Calculated properties

r2SCAN+rVV10 gives C20H24Cl6Sn2 (space group P-1) a 5s-projected electron count per Sn site in the occupied bands of 1.1, an occupied Sn 5s band center relative to the valence band maximum of -8.87 eV, a 5p-projected electron count per Sn site in the occupied bands of 1.7, a 2p-projected electron count per C site in the occupied bands of 3.2, a 1s-projected electron count per H site in the occupied bands of 0.7 and an occupied H 1s band center relative to the valence band maximum of -5.49 eV. r2SCAN meta-GGA predicts that ordered Sr0.5Ca0.5B6 (space group #225) has a 2p-projected electron count per B site in the occupied bands of 2.5 and a centre of gravity of the occupied B 2p states with respect to the Fermi energy of -4.47 eV. r2SCAN meta-GGA predicts that RuZr6Ge2 (space group #189) has a 4d-projected electron count per Zr site in the occupied bands of 3.0, a centre of gravity of the occupied Zr 4d states with respect to the Fermi energy of -1.70 eV, a 4d-projected electron count per Ru site in the occupied bands of 7.3, a centre of gravity of the occupied Ru 4d states with respect to the Fermi energy of -2.78 eV, a 4s-projected electron count per Ge site in the occupied bands of 1.4 and a centre of gravity of the occupied Ge 4s states with respect to the Fermi energy of -8.75 eV. r2SCAN meta-GGA predicts that PaCe2Li3Se6 (space group #12) has a 4p-projected electron count per Se site in the occupied bands of 4.7 and a centre of gravity of the occupied Se 4p states with respect to the Fermi energy of -3.86 eV. r2SCAN+rVV10 gives CuSr2SbP (space group #36) a 3d-projected electron count per Cu site in the occupied bands of 9.7, a centre of gravity of the occupied Cu 3d states with respect to the Fermi energy of -2.83 eV, a 5s-projected electron count per Sb site in the occupied bands of 1.8, a centre of gravity of the occupied Sb 5s states with respect to the Fermi energy of -8.65 eV, a 5p-projected electron count per Sb site in the occupied bands of 4.5 and a centre of gravity of the occupied Sb 5p states with respect to the Fermi energy of -1.62 eV. r2SCAN+rVV10 predicts that BiMgCsPo3 (space group #11) has a 6p-projected electron count per Po site in the occupied bands of 4.8 and an occupied Po 6p band center relative to the valence band maximum of -1.47 eV. r2SCAN+U gives BiFeSbO6 (space group P312) a 5s-projected electron count per Sb site in the occupied bands of 0.7, a centre of gravity of the occupied Sb 5s states with respect to the Fermi energy of -8.22 eV, a 5p-projected electron count per Sb site in the occupied bands of 1.0, a centre of gravity of the occupied Sb 5p states with respect to the Fermi energy of -4.97 eV, a 2p-projected electron count per O site in the occupied bands of 5.0 and a centre of gravity of the occupied O 2p states with respect to the Fermi energy of -3.01 eV. r2SCAN meta-GGA gives Ra2RbIO6 (space group #148) a 4p-projected electron count per Rb site in the occupied bands of 5.9, an occupied Rb 4p band center relative to the valence band maximum of -8.91 eV, a 5p-projected electron count per I site in the occupied bands of 1.4, an occupied I 5p band center relative to the valence band maximum of -5.33 eV, a 2p-projected electron count per O site in the occupied bands of 5.2 and an occupied O 2p band center relative to the valence band maximum of -1.79 eV.